Calculated properties

Formula  Symmetry  System  Method  Remark  net spin magnetisation per cell [μ_B]  Maximum local spin moment [μ_B]
BiSbSeTe2  -  point defect Pb_Bi in a sheet, 1 in 4  PW91  doubtful: the moment doesn't fit the electron count, so bands are partly filled on this k-mesh  0.785  0.059
orthorhombic ordered Mg0.2Zn0.8O  Imm2  point defect Fe_Zn (site 1 of 2), 12.5% Fe  rev-vdW-DF2+U  -  4  3.725
MoVS4  P-6m2  neutral S vacancy (next to 3 Mo), 24-atom cell  HSEsol  -  3.964  0.968
CoSb3 skutterudite  -  point defect Pd_Co, 1 in 8  r2SCAN  doubtful: the moment doesn't fit the electron count, so bands are partly filled on this k-mesh  0.501  0.161
HfZrGe2O8  I-4  neutral Ge vacancy (site 1 of 2), 24-atom cell  r2SCAN  -  4  0.670
trigonal ordered AlP0.5As0.5  P3m1  neutral point defect V_As (site 2 of 2), 32-atom cell  PBEsol  doubtful: the moment doesn't fit the electron count, so bands are partly filled on this k-mesh  0.777  0.141
BiSi2NbO8  I-4m2  F substituting for O (2-fold site), 1 in 24  PBEsol  -  1.001  0.324
W2Se3Te  P3m1  As substituting for Se (site 3 of 3), 16.7% As  SCAN  doubtful  0.281  0.141
pyrochlore La2Ti2O7  Fd-3m  point defect Sb_Ti, 1 in 8  AM05  doubtful: the moment doesn't fit the electron count, so bands are partly filled on this k-mesh  0.533  0.096
rhombohedral BiFeO3  R3c  neutral point defect V_Bi, 30-atom cell  RPBE  -  1  3.732
Mo4Se7Te  P3m1  neutral Te-on-Mo antisite (site 4 of 4), 48-atom cell  PBE+D3(BJ)  doubtful  0.113  0.024
trigonal ordered In0.5Al0.5As0.5P0.5  P3m1  point defect Sn_As, 1 in 9  PBE  doubtful  0.499  0.098
rhombohedral ordered AlIn0.5Ga0.5O3  R3  point defect Zn_Ga, 1 in 4  SCAN  -  1  0.096
orthorhombic CrO3  Ama2  point defect Ta_Cr, 12.5% Ta  PBEsol  -  1  0.684
monoclinic ordered Hf0.25Ti0.75O2  P2/m  point defect Nb_Ti (site 1 of 2), 1 in 6  PBE  doubtful  0.000  0.000
orthorhombic AgNO2  Imm2  point defect S_N, 1 in 8  rVV10  -  1  0.127